Relaxed structures from a DFT study of interstitial O near the interface of amorphous La2O3 on amorphous SiO2

They can include metastable forms and reference structures, such as a clean host or a free molecule. Learned potentials proposed many of the starting structures, and made any amorphous part.

A periodic cell (La36O124Si35), relaxed in r2SCAN:
195
Lattice="11 0 0 0 11 0 0 0 26.0342" pbc="T T T"
O 4.52 5.687 0.043
O 0.967 7.817 0.063
O 5.708 7.994 0.242
Si 1.446 3.579 0.251
La 1.341 0.353 0.351
O 7.409 10.653 0.531
O 9.949 0.312 0.807
La 8.674 2.804 0.826
La 10.534 5.995 0.794
O 2.783 2.983 1.003
O 3.056 9.935 1.042
O 0.1 3.309 1.112
La 2.882 7.12 1.397
O 6.123 3.245 1.611
O 8.825 4.909 2.201
O 5.387 10.62 2.414
La 7.265 9.031 2.546
O 0.978 6.069 2.627
O 1.279 0.565 2.725
La 6.518 5.315 2.8
O 8.601 1.963 2.925
O 9.556 8.585 2.889
O 4.159 5.764 2.955
La 2.789 3.869 3.396
La 10.082 10.994 3.356
La 6.338 1.542 3.545
O 2.685 8.269 3.483
La 3.168 10.58 3.476
O 6.432 7.503 4.079
O 4.001 2.123 4.184
La 9.722 3.881 4.229
La 0.263 7.574 4.26
O 7.793 10.372 4.442
O 6.97 3.995 4.56
O 1.085 3.588 4.948
La 4.059 7.197 5.029
O 10.188 1.652 5.106
O 0.369 9.865 5.116
O 3.629 4.952 5.617
O 10.095 5.758 5.637
O 6.283 1.427 5.936
La 1.27 1.486 6.02
O 3.049 10.545 5.962
La 7.454 8.61 6.127
O 1.854 7.375 6.208
La 5.397 3.605 6.308
La 8.52 1.075 6.557
La 1.498 5.107 6.852
O 5.291 8.262 6.892
La 1.35 9.427 7.211
O 8.795 3.156 7.593
O 10.594 0.189 7.723
O 7.429 10.38 7.734
La 4.907 10.702 7.687
La 8.875 5.662 7.81
O 8.96 8.002 7.795
O 1.444 2.827 7.866
O 6.392 5.047 8.006
O 5.023 2.167 8.336
O 10.983 5.354 8.676
O 2.726 10.676 8.672
O 3.024 5.392 8.844
La 4.914 6.88 9.087
La 7.053 3.011 9.329
La 9.358 9.888 9.268
La 10.556 2.955 9.455
La 3.146 2.877 9.572
O 5.076 9.325 9.733
O 8.795 1.421 10.079
O 8.671 4.514 10.132
La 1.319 6.2 10.488
O 0.296 8.871 10.452
O 1.235 3.822 10.808
O 6.409 6.813 10.907
O 3.306 7.463 10.927
La 2.818 10.029 10.897
O 2.599 1.391 11.242
O 8.523 9.913 11.521
O 6.455 2.551 11.585
O 4.077 3.895 11.682
La 6.391 8.967 11.724
La 8.056 5.533 12.13
La 8.415 1.277 12.319
O 10.505 6.436 12.383
O 4.913 10.719 12.359
Si 5.367 3.331 12.517
O 10.815 1.897 12.74
La 10.366 8.928 12.754
La 2.047 2.988 12.88
O 1.809 5.518 12.932
O 1.623 9.975 13.034
O 6.058 4.645 13.134
La 4.173 6.308 13.106
O 8.656 3.541 13.348
O 4.715 2.16 13.521
Si 0.424 5.948 13.637
O 8.394 7.631 13.569
Si 4.861 0.535 13.735
O 5.892 7.846 13.84
O 9.791 10.907 14.007
Si 10.723 1.194 14.211
O 10.808 4.665 14.422
O 6.29 0.306 14.545
O 3.144 7.738 14.54
Si 2.063 10.556 14.472
O 3.612 0.022 14.626
O 1.263 0.98 14.716
Si 9.492 3.712 14.705
O 0.564 7.224 14.675
Si 7.25 7.783 14.713
O 3.73 4.698 14.773
O 10.056 2.284 15.23
Si 1.877 7.918 15.452
O 7.486 9.168 15.546
O 1.548 9.519 15.609
O 7.279 6.588 15.821
O 8.588 4.335 15.88
Si 6.837 10.586 15.92
Si 4.357 4.797 16.228
O 5.928 4.331 16.293
Si 7.324 5.127 16.508
O 7.964 0.521 16.616
O 4.437 6.296 16.902
O 2.038 7.348 16.978
O 5.611 10.41 16.961
O 3.393 3.949 17.224
Si 3.432 7.175 17.802
Si 8.379 1.165 18.032
O 0.968 3.131 18.006
O 7.654 5.177 18.122
O 4.096 8.611 18.142
O 9.978 1.405 18.178
O 7.616 2.572 18.27
Si 5.228 9.718 18.371
Si 2.497 3.458 18.453
O 3.215 2.063 18.88
Si 10.772 2.59 18.948
Si 8.109 3.919 19.032
O 6.573 9.033 19.024
O 3.156 6.456 19.232
O 7.947 0.218 19.261
O 9.719 3.793 19.25
O 4.699 10.885 19.378
Si 7.687 9.79 19.929
Si 3.683 0.984 19.966
Si 2.661 5.172 20.095
O 9.113 9.039 20.162
O 0.44 2.08 20.351
O 2.361 0.219 20.511
O 7.43 3.986 20.505
O 3.869 4.528 21.005
O 0.541 8.177 20.997
Si 1.034 0.835 21.214
O 4.366 1.852 21.18
O 1.573 5.774 21.191
Si 10.319 9.209 21.255
O 10.881 10.719 21.266
O 6.994 10.044 21.369
Si 4.318 3.294 21.926
Si 1.515 7.241 21.907
O 3.086 7.732 22.011
Si 7.322 3.712 22.079
O 5.763 3.66 22.538
O 7.948 2.279 22.552
O 1.524 1.353 22.669
O 9.663 8.937 22.698
Si 6.4 9.884 22.825
O 8.003 4.931 22.884
O 4.859 9.416 22.944
O 3.368 3.176 23.255
Si 4.005 8.072 23.288
O 0.988 7.38 23.445
O 6.402 0.317 23.591
O 7.261 8.814 23.685
O 5.061 6.95 23.786
Si 7.513 1.484 23.906
Si 2.422 1.971 23.858
Si 8.826 8.472 23.962
O 9.037 6.909 24.274
Si 8.288 5.467 24.376
O 0.99 9.954 24.543
O 8.811 0.735 24.55
O 3.099 8.375 24.612
Si 1.402 8.432 24.672
O 3.386 1.067 24.801
O 1.336 2.631 24.903
O 6.89 2.448 25.017
O 6.894 5.74 25.202
O 9.223 4.554 25.271
Si 5.551 6.678 25.336
O 9.248 9.206 25.333
La 4.849 3.405 25.786
Si 8.846 10.698 25.844
O 1.603 5.14 26
La 4.951 10.315 26.031

A periodic cell (La72O249Si70), relaxed in HSE06:
391
Lattice="11 11 0 -11 11 0 0 0 26.0342" pbc="T T T"
Si 1.36 3.946 0.034
Si 1.35 14.916 0.03
O 4.572 16.782 0.038
La 4.876 10.442 0.105
La -6.11 10.469 0.137
O -5.318 8.129 0.304
O 5.67 8.109 0.274
O 0.96 8.198 0.324
La 1.319 11.891 0.451
O 0.997 19.289 0.478
O -3.601 10.83 0.617
O 7.405 10.827 0.608
La -9.657 12.006 0.579
La -2.311 3.028 0.772
O 0.092 3.325 0.824
O -1.032 11.419 0.836
La -2.295 14.036 0.76
O 0.093 14.264 0.807
O 2.699 14.383 0.835
O 2.696 3.403 0.856
La -0.685 6.467 0.898
O 9.956 11.48 0.852
La -0.682 17.494 0.914
O 2.99 10.486 1.107
O -7.978 10.584 1.164
La 2.802 7.023 1.379
La 2.803 17.987 1.427
O -4.887 14.309 1.54
O 6.094 14.29 1.542
O -2.221 4.97 2.196
O -2.199 15.978 2.193
O -1.502 8.223 2.534
La -3.742 8.993 2.509
La 7.237 9.002 2.49
O -5.611 10.578 2.491
O 5.357 10.582 2.454
O -1.531 19.224 2.543
O 0.91 6.134 2.573
O 0.896 17.12 2.599
La -4.542 5.331 2.799
O -2.392 13.075 2.836
La -4.52 16.344 2.801
O 4.112 5.722 2.921
O 1.296 11.986 2.925
O 8.588 13.073 2.852
O -9.698 11.998 3.03
O 4.093 16.69 2.958
La -0.93 11.084 3.291
La 10.043 11.076 3.307
La 2.707 14.803 3.339
La 2.727 3.85 3.353
O -8.205 8.294 3.392
O 2.762 8.293 3.373
La 6.339 12.548 3.413
La -4.644 12.568 3.401
La -7.871 10.6 3.512
La 3.082 10.607 3.479
O -4.627 7.494 4.036
O 6.371 7.506 4.032
O 4.089 13.243 4.106
O -6.88 13.28 4.109
La -1.42 3.908 4.229
La 0.175 7.571 4.19
La -1.404 14.899 4.223
La 0.149 18.558 4.216
O -3.034 10.229 4.378
O 7.929 10.255 4.352
O -4.037 4.109 4.568
O -4.019 15.122 4.565
O 0.419 9.841 4.801
O 0.351 20.815 4.835
O 0.971 3.678 4.871
La 3.996 7.125 4.942
O 0.976 14.654 4.881
La -7.006 7.106 4.968
O -0.901 12.645 5.05
O -0.916 1.652 5.055
O 3.552 4.912 5.597
O -1.012 5.8 5.633
O 3.545 15.896 5.628
O -1.007 16.79 5.634
O -4.613 12.477 5.705
O 6.361 12.46 5.726
La 1.215 1.538 5.759
La 1.218 12.528 5.795
O 3.002 10.749 5.99
O -8.017 10.753 6.001
O 1.782 7.337 6.053
La -3.66 8.544 6.093
La 7.335 8.551 6.083
O 1.772 18.336 6.062
La -5.672 14.472 6.156
La 5.324 14.474 6.168
La -2.538 11.973 6.495
La 8.453 11.983 6.503
La 1.409 5.128 6.756
La 1.407 16.122 6.763
O -5.811 8.183 6.866
O 5.192 8.184 6.855
La 1.336 9.431 7.003
La 1.316 20.437 7.016
O -2.297 3.088 7.578
O -3.692 10.3 7.639
O 7.31 10.299 7.639
O -0.453 10.962 7.643
O -2.291 14.082 7.58
O 1.431 2.772 7.732
La -2.226 5.588 7.748
La -6.186 10.54 7.728
La 4.817 10.558 7.708
O 10.533 10.976 7.668
O 1.425 13.767 7.749
La -2.231 16.583 7.744
O -2.279 7.873 7.82
O -2.281 18.871 7.804
O -4.751 4.941 8.065
O -4.744 15.936 8.064
O -6.021 13.024 8.261
O 4.975 13.03 8.273
O -0.111 5.25 8.602
O -0.115 16.255 8.608
O -8.234 9.893 8.678
O 2.769 9.923 8.67
O 2.893 5.408 8.832
O 2.889 16.41 8.842
La -6.183 6.787 9.039
La 4.822 6.787 9.034
La -1.727 9.738 9.147
La 9.259 9.735 9.147
La -0.476 2.877 9.22
La -4.016 13.946 9.238
La -0.481 13.89 9.238
La 6.984 13.955 9.245
La -7.87 13.951 9.354
La 3.129 13.954 9.368
O 5.147 9.143 9.813
O -5.85 9.151 9.817
O -2.12 12.345 10.008
O 8.87 12.354 10.008
O -2.436 4.495 10.127
O -2.435 15.485 10.128
La 1.167 6.1 10.429
La 1.162 17.108 10.433
O 0.033 8.476 10.484
O 0.022 19.47 10.489
O 1.143 3.687 10.727
O 1.145 14.695 10.739
La -8.112 9.828 10.888
La 2.897 9.835 10.88
O -8.358 12.225 10.897
O 2.644 12.232 10.909
O -4.877 6.57 11.092
O 6.127 6.566 11.091
O 3.196 7.266 11.11
O 3.193 18.274 11.117
O -2.53 9.809 11.401
O 8.463 9.811 11.403
O -4.489 13.378 11.548
O -6.835 14.792 11.495
O 4.161 14.797 11.51
O 6.511 13.393 11.552
La -4.633 8.838 11.681
La 6.364 8.836 11.679
La -2.981 5.332 12.105
La -2.98 16.329 12.105
La -2.472 12.134 12.184
La 8.518 12.139 12.185
O 4.864 10.532 12.438
Si -5.624 14.155 12.385
Si 5.376 14.162 12.396
O -6.147 10.52 12.453
La 1.996 2.589 12.554
O -0.311 6.247 12.642
La -0.73 8.727 12.62
La 2 13.598 12.566
O -0.319 17.246 12.644
La -0.744 19.727 12.624
La 4.255 6.082 12.753
La 4.251 17.087 12.757
O 0.028 1.453 12.998
O -9.469 9.666 13.042
O 1.554 9.671 13.039
O 0.031 12.458 12.991
O -2.154 3.358 13.215
O 1.976 5.048 13.193
O -2.151 14.357 13.21
O -5.001 15.426 13.155
O 5.999 15.434 13.164
O 1.972 16.057 13.203
O -2.811 7.573 13.332
O -2.816 18.567 13.343
O -6.402 13.077 13.373
O 4.607 13.078 13.383
Si -6.29 11.475 13.719
Si 4.737 11.474 13.715
Si 0.597 5.606 13.822
Si 0.59 16.61 13.826
O -5.306 7.659 13.87
O 5.688 7.674 13.869
O -1.49 10.683 13.956
O 9.486 10.694 13.959
Si -0.413 0.77 14.409
O -7.723 11.215 14.439
Si -0.398 11.768 14.403
Si -8.98 10.175 14.478
Si 2.046 10.171 14.477
O 3.32 11.191 14.458
O -0.215 4.452 14.642
Si -3.856 7.727 14.571
Si 7.134 7.723 14.577
O 6.076 11.334 14.649
O -0.22 15.454 14.646
Si -1.528 3.478 14.686
O -4.981 11.332 14.687
Si -1.53 14.473 14.684
O 0.97 6.795 14.921
O 0.958 17.806 14.919
O -10.166 11.048 15.193
O 0.863 11.062 15.181
O -1.06 2.026 15.268
O -8.487 8.881 15.341
O 2.519 8.868 15.338
O -3.652 9.149 15.337
O -1.062 13.018 15.26
O 3.549 6.328 15.419
O 7.357 9.136 15.358
O 3.536 17.35 15.439
O -2.692 15.097 15.649
O -2.684 4.11 15.654
O -3.531 6.602 15.698
Si 2.25 7.337 15.737
O -3.569 17.58 15.695
Si 2.232 18.353 15.745
Si -4.341 10.475 15.912
Si 6.716 10.502 15.895
O -5.314 15.742 16.193
O 5.699 15.791 16.175
Si -3.705 5.148 16.353
Si -3.717 16.126 16.358
Si 4.264 5.384 16.593
Si 4.233 16.33 16.553
O -3.251 11.361 16.716
O 7.825 11.383 16.684
O 3.201 15.079 16.692
O -5.562 10.092 16.905
O 5.497 10.19 16.91
O 3.151 4.262 16.95
O 2.113 7.313 17.351
O 2.063 18.335 17.355
O 1.028 13.682 17.576
O 1.028 2.81 17.738
O -3.325 5.155 17.941
O 4.497 6.367 17.855
Si 2.468 14.32 17.923
O -3.313 16.143 17.941
O 4.333 17.196 17.919
Si -2.717 12.116 18.034
Si 8.312 12.13 18.026
O -1.078 1.292 18.127
O -1.102 12.242 18.094
Si 2.422 3.493 18.174
O -3.377 13.584 18.18
O 7.622 13.586 18.177
Si 3.356 7.388 18.403
Si 5.239 9.814 18.449
Si 3.268 18.314 18.448
O 3.958 8.858 18.528
Si -5.806 9.768 18.461
O 3.472 13.179 18.451
O -7.029 8.739 18.606
O -7.542 13.344 18.626
Si -0.178 13.453 18.648
Si -0.199 2.5 18.754
O -1.121 14.772 18.763
Si -2.739 14.924 18.843
O -1.163 3.802 18.87
Si -2.781 3.936 18.859
O -4.439 9.114 19.072
O 6.577 9.103 19.063
O 2.126 15.414 19.054
O -6.183 11.139 19.236
O 4.897 11.145 19.297
O 7.862 11.328 19.343
O 1.98 4.504 19.373
O -3.159 11.344 19.37
Si 3.807 12.24 19.722
O 2.877 6.902 19.837
Si -7.197 12.262 19.772
O 2.693 17.84 19.868
Si -3.389 9.907 20.023
Si 7.631 9.897 20.011
O 0.451 13.131 20.116
O 0.39 2.133 20.229
O 9.087 9.215 20.234
O -1.936 9.224 20.251
O -8.539 11.522 20.277
O 2.478 11.495 20.257
Si 2.419 16.321 20.33
O -3.262 4.086 20.388
O -3.165 15.061 20.394
Si 2.511 5.499 20.533
O 4.411 13.191 20.885
O -6.533 13.12 20.977
O 3.834 4.768 21.083
Si -9.854 11.99 21.107
Si 1.151 11.997 21.052
O 3.72 15.773 21.083
O 0.331 8.21 21.217
O 0.079 10.807 21.172
O 1.029 16.282 21.213
O 0.116 21.761 21.206
Si -0.726 9.425 21.334
O 0.277 19.153 21.32
O -4.184 10.12 21.402
O 6.862 10.105 21.405
Si -0.742 20.411 21.353
O 1.499 5.932 21.733
Si -6.541 14.493 21.828
Si 4.403 14.513 21.804
Si -3.52 3.859 21.957
Si -3.457 14.834 21.96
Si 1.352 7.487 22.249
O 2.87 8.106 22.229
O -5.05 14.88 22.238
O 5.887 14.916 22.225
O 2.773 19.104 22.346
O -9.307 12.533 22.536
O 1.673 12.559 22.482
O -2.937 13.385 22.501
O 8.024 13.418 22.492
O 1.261 16.916 22.478
Si 1.234 18.572 22.482
O -2.87 5.052 22.81
O -1.451 9.446 22.767
O -2.824 16.03 22.822
O -1.499 20.485 22.765
Si -4.708 10.099 22.894
Si 6.31 10.12 22.889
O -6.264 9.704 23.079
O 4.755 9.722 23.06
O 3.609 14.248 23.186
O -7.386 14.27 23.191
Si 3.873 8.408 23.439
Si -7.172 8.425 23.512
O 6.386 11.596 23.537
O -4.606 11.565 23.563
O -3.84 9.039 23.745
O 4.904 7.233 23.811
O 0.849 7.782 23.751
O 7.158 9.089 23.797
Si -8.487 13.186 23.786
Si 2.488 13.179 23.752
O -6.165 7.233 23.885
Si -2.254 8.735 23.947
Si -3.442 12.676 23.881
Si 7.546 12.698 23.878
O 0.736 19.018 23.934
O -1.996 7.163 24.009
Si 8.743 8.762 23.969
O -2.026 18.185 24.011
Si -2.704 5.721 24.271
Si -2.693 16.723 24.274
O -2.217 11.891 24.613
O 8.773 11.914 24.609
O 1.414 14.031 24.634
O 1.43 3.047 24.65
O 3.049 8.723 24.811
O 0.947 10.352 24.755
O 3.344 12.308 24.808
O -7.959 8.804 24.894
Si 1.343 8.843 24.946
O -10.023 10.502 24.918
O -7.602 12.359 24.851
O -4.038 13.736 24.907
O 6.947 13.752 24.908
O -4.141 6.033 24.982
O -4.142 16.997 24.983
Si 1.351 19.992 25.121
O -1.823 4.934 25.317
Si -5.489 6.866 25.339
Si 5.508 6.854 25.293
O -1.802 15.963 25.334
O -1.839 9.337 25.381
O 9.205 9.368 25.389
La -6.142 14.513 25.737
La 4.843 14.508 25.74
O 1.363 5.517 25.906
Si -2.176 10.852 25.907
Si 8.836 10.88 25.91
O 1.347 16.497 25.936
O 4.527 5.787 25.992

A periodic cell (La72O249Si70, charge -1, net moment 1 μB), relaxed in HSE06:
391
Lattice="11 11 0 -11 11 0 0 0 26.0342" pbc="T T T"
Si 1.38 3.939 0.032
O 4.564 5.783 0.007
Si 1.352 14.89 0.038
La -6.112 10.483 0.118
La 4.855 10.47 0.076
O -5.311 8.146 0.3
O 5.665 8.133 0.279
O 0.957 8.175 0.327
O 0.968 19.268 0.378
La 1.321 11.865 0.454
La -9.666 11.977 0.535
O -3.593 10.853 0.601
O 7.388 10.864 0.595
La -2.322 3.026 0.764
O 0.094 3.324 0.797
O 9.941 11.515 0.835
La -2.273 14.039 0.782
O 0.11 14.227 0.832
O 2.713 14.374 0.838
O 2.709 3.393 0.859
La -0.68 6.442 0.893
O -1.024 11.411 0.877
La -0.677 17.508 0.878
O 2.979 10.436 1.113
O -7.978 10.582 1.159
La 2.806 7.023 1.383
La 2.79 18.066 1.397
O -4.882 14.308 1.547
O 6.069 14.353 1.547
O -2.207 4.957 2.198
O -2.186 15.987 2.206
O -1.52 8.174 2.527
La -3.734 9.017 2.494
La 7.224 9.039 2.487
O -5.602 10.6 2.488
O 5.35 10.627 2.451
O -1.538 19.275 2.534
O 0.919 6.117 2.576
O 0.901 17.186 2.58
La -4.526 5.375 2.794
La -4.522 16.367 2.782
O 4.111 5.716 2.937
O 1.311 11.967 2.949
O -2.385 13.085 2.876
O 8.559 13.076 2.851
O 4.103 16.745 2.926
O -9.717 11.991 3.005
La -0.916 11.1 3.315
La 10.037 11.08 3.29
La 2.719 14.877 3.31
La 2.723 3.845 3.351
O -8.206 8.343 3.381
O 2.764 8.28 3.381
La -4.64 12.582 3.404
La 6.302 12.606 3.392
La -7.858 10.646 3.502
La 3.095 10.58 3.47
O -4.63 7.531 4.031
O 6.362 7.527 4.018
O -6.901 13.252 4.109
O 4.041 13.293 4.149
La -1.425 3.907 4.228
La 0.165 7.553 4.187
La -1.42 14.915 4.247
La 0.119 18.576 4.208
O -3.021 10.239 4.378
O 7.926 10.251 4.377
O -4.053 4.152 4.565
O -4.041 15.157 4.557
O 0.408 9.814 4.798
O 0.982 14.72 4.848
O 0.966 3.677 4.869
La -7.013 7.151 4.948
O 0.315 20.827 4.85
O -0.921 1.657 5.04
La 3.992 7.115 4.953
O -0.847 12.661 5.074
O 3.546 4.904 5.607
O -1.018 5.795 5.635
O 3.549 15.946 5.616
O -1.034 16.817 5.641
O -4.576 12.513 5.703
O 6.365 12.506 5.697
La 1.306 12.586 5.72
La 1.203 1.535 5.76
O -8.028 10.753 6.011
O 3.007 10.751 5.985
O 1.757 18.354 6.049
O 1.774 7.337 6.061
La -3.665 8.549 6.084
La 7.339 8.543 6.08
La -5.665 14.483 6.162
La 5.311 14.502 6.167
La -2.508 11.969 6.498
La 8.436 11.975 6.468
La 1.402 5.126 6.759
La 1.415 16.15 6.76
O -5.815 8.195 6.863
O 5.194 8.176 6.859
La 1.32 9.45 6.994
La 1.305 20.442 7.017
O -2.299 3.074 7.574
O -3.699 10.306 7.629
O 7.301 10.304 7.628
O -2.281 14.092 7.57
O 1.434 2.769 7.728
La -6.193 10.528 7.743
La 4.809 10.544 7.711
O -0.486 10.91 7.668
O 10.54 11.017 7.68
O 1.444 13.772 7.718
La -2.236 5.571 7.752
O -2.323 7.85 7.828
La -2.23 16.598 7.764
O -2.273 18.887 7.817
O -4.757 4.931 8.072
O -4.745 15.937 8.064
O -6.019 13.023 8.264
O 4.972 13.02 8.265
O -0.117 5.237 8.604
O -0.108 16.256 8.609
O -8.236 9.858 8.684
O 2.763 9.917 8.673
O 2.888 5.4 8.835
O 2.892 16.411 8.841
La 4.812 6.781 9.041
La -6.178 6.788 9.052
La 9.261 9.759 9.149
La -0.476 2.85 9.206
La -1.758 9.705 9.153
La -4.008 13.938 9.233
La -0.471 13.886 9.214
La 6.984 13.935 9.239
La -7.871 13.947 9.354
La 3.132 13.949 9.364
O -5.846 9.149 9.822
O 5.143 9.139 9.816
O 8.868 12.341 10.014
O -2.119 12.358 9.999
O -2.448 4.482 10.126
O -2.437 15.489 10.123
La 1.154 6.087 10.434
La 1.172 17.097 10.445
O -0.005 8.434 10.488
O 0.038 19.486 10.492
O 1.135 3.671 10.725
O 1.146 14.681 10.726
La -8.131 9.813 10.896
La 2.91 9.835 10.882
O -8.365 12.212 10.889
O 2.652 12.227 10.907
O -4.874 6.572 11.097
O 6.122 6.56 11.09
O 3.192 7.256 11.112
O 3.197 18.265 11.129
O -2.544 9.816 11.41
O 8.462 9.806 11.399
O -4.49 13.367 11.543
O 6.502 13.381 11.545
O -6.838 14.78 11.494
O 4.154 14.791 11.509
La -4.642 8.838 11.699
La 6.369 8.826 11.682
La -2.986 5.329 12.103
La -2.978 16.323 12.107
La -2.462 12.134 12.178
La 8.511 12.137 12.193
O 4.878 10.529 12.438
Si -5.626 14.143 12.382
Si 5.371 14.155 12.391
O -6.169 10.506 12.474
La 1.992 2.574 12.553
La -0.738 8.718 12.625
La 2.003 13.596 12.567
O -0.329 17.244 12.637
La -0.744 19.724 12.624
O -0.312 6.238 12.653
La 4.252 6.072 12.755
La 4.247 17.081 12.788
O 0.026 1.444 13.007
O -9.484 9.665 13.045
O 1.558 9.652 13.031
O 0.043 12.445 12.984
O -5.001 15.415 13.148
O -2.158 3.354 13.214
O 1.973 5.034 13.197
O -2.14 14.352 13.2
O 5.999 15.426 13.154
O 1.962 16.059 13.172
O -2.815 7.577 13.33
O -2.822 18.564 13.335
O -6.402 13.067 13.372
O 4.606 13.07 13.381
Si -6.311 11.467 13.736
Si 4.742 11.468 13.718
Si 0.596 5.592 13.83
Si 0.589 16.615 13.82
O -5.305 7.652 13.875
O 5.686 7.668 13.868
O -1.488 10.68 13.948
O 9.471 10.69 13.956
Si -0.425 0.761 14.416
O -7.759 11.23 14.436
O 3.321 11.175 14.447
Si -0.392 11.76 14.398
Si -8.996 10.164 14.487
Si 2.047 10.155 14.471
O -0.218 4.439 14.646
Si -3.855 7.728 14.576
Si 7.134 7.719 14.576
O -0.215 15.452 14.635
Si -1.539 3.473 14.69
O -5.025 11.317 14.726
O 6.077 11.33 14.656
Si -1.522 14.468 14.677
O 0.973 6.777 14.933
O 0.966 17.812 14.9
O -10.191 11.027 15.204
O 0.863 11.043 15.172
O -1.054 13.013 15.248
O -1.076 2.018 15.269
O -8.483 8.873 15.334
O 2.52 8.853 15.332
O -3.659 9.153 15.334
O 3.552 6.315 15.42
O 7.361 9.134 15.352
O 3.531 17.335 15.439
O -2.694 4.11 15.65
O -2.693 15.088 15.632
O -3.514 6.603 15.694
Si 2.255 7.324 15.744
O -3.564 17.572 15.687
Si 2.236 18.343 15.758
Si -4.373 10.454 15.943
Si 6.719 10.497 15.902
O -5.309 15.734 16.179
O 5.696 15.808 16.171
Si -3.714 5.152 16.354
Si -3.711 16.116 16.351
Si 4.273 5.372 16.592
Si 4.217 16.314 16.578
O -3.289 11.352 16.739
O 7.826 11.38 16.691
O 3.216 15.047 16.688
O -5.584 10.028 16.928
O 5.503 10.167 16.911
O 3.167 4.246 16.953
O 2.128 7.306 17.358
O 2.046 18.324 17.352
O 1.077 13.656 17.616
O 1.025 2.827 17.733
O -3.321 5.166 17.937
O 4.51 6.357 17.851
O -3.31 16.127 17.929
O 4.316 17.183 17.933
Si -2.72 12.102 18.05
Si 8.314 12.139 18.03
Si 2.473 14.408 18.005
O -1.076 1.307 18.13
O -1.105 12.224 18.065
Si 2.437 3.469 18.173
O -3.39 13.566 18.215
O 7.624 13.596 18.171
Si 3.373 7.379 18.409
O 3.972 8.847 18.542
Si -5.838 9.693 18.487
Si 5.242 9.821 18.459
Si 3.202 18.237 18.511
O -7.05 8.667 18.647
O -7.543 13.297 18.6
O 3.496 13.269 18.552
Si -0.159 13.426 18.636
O -1.117 14.738 18.698
Si -0.2 2.52 18.756
Si -2.716 14.915 18.833
O -1.169 3.817 18.872
Si -2.789 3.947 18.86
O 2.136 15.572 19.007
O -4.441 9.082 19.085
O 6.583 9.118 19.081
O -6.203 11.085 19.245
O 4.893 11.16 19.277
O 7.866 11.344 19.349
O 2.026 4.475 19.385
O -3.143 11.316 19.385
O 2.898 6.881 19.841
Si -7.206 12.224 19.762
Si 3.824 12.263 19.76
O 2.575 17.831 19.903
Si -3.39 9.877 20.03
Si 7.642 9.914 20.023
O 0.407 13.057 20.116
O 0.404 2.168 20.227
O 9.096 9.236 20.246
O -1.935 9.194 20.267
O -8.562 11.516 20.273
O 2.492 11.49 20.262
O -3.275 4.101 20.385
O -3.116 15.099 20.387
Si 2.552 5.475 20.541
Si 2.082 16.366 20.55
O 0.516 15.863 20.691
O -6.537 13.099 20.955
O 4.467 13.102 20.985
O 3.885 4.76 21.09
Si -9.861 12.012 21.109
Si 1.158 11.972 21.052
O 3.451 15.575 21.064
O 0.325 8.151 21.221
O 0.121 10.747 21.19
O 0.062 21.834 21.235
Si -0.713 9.387 21.337
O 0.36 19.238 21.258
O -4.189 10.085 21.41
O 6.87 10.137 21.417
Si -0.71 20.425 21.35
O 1.532 5.895 21.741
Si -6.497 14.466 21.814
Si 4.319 14.499 21.798
Si -3.612 3.895 21.942
Si -3.396 14.882 21.952
O 1.736 17.083 22.106
O 2.874 8.074 22.237
O -4.995 14.818 22.21
O 5.797 15.035 22.157
Si 1.359 7.448 22.254
O -8.133 8.424 22.275
Si 1.426 18.618 22.328
O 1.678 12.536 22.49
O -9.283 12.558 22.527
O 7.892 13.436 22.481
O -2.793 13.485 22.538
O -2.921 5.056 22.817
O -1.426 9.416 22.777
O -2.857 16.125 22.817
O -1.471 20.444 22.767
Si 6.318 10.092 22.898
Si -4.65 10.181 22.918
O 4.766 9.68 23.068
O -6.202 9.869 23.227
O -7.331 14.256 23.19
O 3.661 14.176 23.259
Si 3.876 8.375 23.448
Si -7.127 8.556 23.498
O -4.495 11.672 23.497
O 6.371 11.548 23.597
O 4.9 7.197 23.836
O -6.118 7.343 23.83
O 0.85 7.749 23.756
O 7.175 9.037 23.769
O -3.808 9.123 23.793
Si 2.494 13.134 23.767
Si -8.455 13.192 23.776
O 0.853 18.982 23.807
Si 7.491 12.708 23.88
Si -3.345 12.756 23.886
O -2.044 7.168 24.049
Si -2.239 8.749 23.972
Si -2.235 19.755 23.976
O -1.968 18.188 24.127
Si -2.755 5.72 24.277
Si -2.677 16.731 24.299
O 1.465 3.056 24.64
O -2.154 11.941 24.648
O 8.756 11.966 24.599
O 1.42 13.992 24.655
O 3.045 8.701 24.814
O 0.937 10.325 24.762
O 3.312 12.233 24.837
O -7.93 8.826 24.902
Si 1.34 8.818 24.947
O -10.023 10.482 24.868
O -7.585 12.357 24.852
O -3.981 13.789 24.919
O 6.894 13.753 24.921
O -4.198 6.012 24.987
O -4.114 17.018 25.031
Si 1.36 19.964 25.019
O -1.867 4.931 25.319
Si -5.521 6.915 25.299
Si 5.523 6.859 25.32
O -1.79 15.924 25.328
O -1.803 9.357 25.397
O 9.194 9.413 25.381
La -6.116 14.511 25.736
La 4.823 14.589 25.712
O 1.386 5.511 25.907
Si -2.156 10.87 25.917
Si 8.817 10.918 25.892
O 1.328 16.47 25.955
O 4.48 16.858 25.991
